Simulation summary

When hexagonal Ga2In4Sr3As6 (space group P63mc, hexagonal) (gap: HSE06, wavelength: 380, period: 104, width: 31, height: 156) is calculated with Meep, on r²SCAN with the gap of HSE06, the extinction ratio of the wire-grid polariser at a wavelength of 380 nm is 52.0 dB and the wire grid polarizer transmission (380 nm) is 57 %.